{"formula": "GaNaTe₂", "sg": "No. 140", "case": "(110) slab", "xc": "DFT-r2SCAN", "surface energy [J/m2]": 0.2}
{"formula": "C₂NbZr", "sg": "No. 166", "case": "(101̄4) slab", "xc": "DFT-r2SCAN", "surface energy [J/m2]": 1.6}
{"formula": "Gd₂O₇Si₂", "sg": "No. 14", "case": "(010) slab", "xc": "DFT-r2SCAN", "surface energy [J/m2]": 0.9}
{"formula": "Mo₃NaS₃", "sg": "No. 176", "case": "(314̄0) slab", "xc": "DFT-r2SCAN", "remark": "perhaps lowered by a distortion", "surface energy [J/m2]": 0.2}